Calculated properties

DFT (PBEsol) gives ScInAl$_{2}$O$_{6}$ in P$\bar{3}$m1 a formation energy of -2.86 eV/atom.